First-principles data

* bare α-quartz SiO2(0001), closed by siloxane bridges, band of the Si-O stretch of O bonded to Hf and Si (mixed with the motion of the slab's own bonds; one mode per cell) at the reacting site after the step HfCl4 → HfCl3* + Cl*, supercell cross-section 1.4 nm²: rev-vdW-DF2 (remark: such values missed their lab check in r2SCAN+rVV10; the product may have lower forms) ν̃_harm 983 1/cm
* Si(100)-(2×1), with one H on each dimer atom, band of the Si-H stretch of SiH bonded to three Si (2 modes per cell) at the reacting site before the step Si-H* + HfBr4 → Si-HfBr3* + HBr, 1.2 nm² cell: DFT (PBEsol) harmonic freq. (intensity-weighted avg.) 2095 1/cm
* (0001)-oriented β-Si$_{3}$N$_{4}$ with 6.0 NH$_{2}$ and 6.0 NH surface species per nm², band of the bend of NH bonded to two Si (mixed with the antisymmetric Si-N stretch of NH bonded to two Si; the higher in wavenumber of 2 such; one mode per cell) at the reacting site after the step N-H* + MoF6 → N-MoF5* + HF, supercell cross-section 1.5 nm²: r2SCAN+rVV10 (remark: such values missed their lab check in r2SCAN+rVV10; the product may have lower forms) ν̃_harm 1193 1/cm, vibrational wavenumber in the harmonic approximation with hydrogen exchanged for deuterium 1053 1/cm
* OH-covered monoclinic HfO$_{2}$(-111) (2.3 terminal OH nm⁻², 2.3 bridging OH nm⁻²), band of the torsion of CH3 bonded to N (mixed with the torsion of CH3 bonded to Si; the lower in wavenumber of 2 such; one mode per cell) at the reacting site after the step O-H* + SiMe2(NMe2)2 → O-SiMe2(NMe2)* + HNMe2, supercell cross-section 1.3 nm²: r2SCAN+rVV10 (remark: such values missed their lab check in r2SCAN+rVV10; the product may have lower forms) ν̃_harm 308 1/cm, vibrational wavenumber in the harmonic approximation with hydrogen exchanged for deuterium 234 1/cm